Simulation summary

crystal  symmetry  method  ΔE_f [eV/atom]
orthorhombic Sc-Zr compound Sc2Zr  Cmcm  r2SCAN meta-GGA  0.02
tetragonal silver magnesium aluminum telluride AgMg2AlTe4  I-4  HSE06 hybrid DFT  -0.76
orthorhombic tantalum vanadium silicide Ta2VSi6  C222  revTPSS  -0.62
monoclinic SnZn2HgK2Te6  C2/c  r2SCAN+rVV10  -0.61
orthorhombic scandium aluminum boride ScAlB4  Cmmm  r2SCAN meta-GGA  -0.53
orthorhombic MoNbCN  Pmm2  r2SCAN meta-GGA  -0.71
tetragonal V3Cu2Pb2AgO12  I41/a  r2SCAN+U  -1.73
rhombohedral La2AsCl2  R-3m  vdW-DF3-opt2  -2.10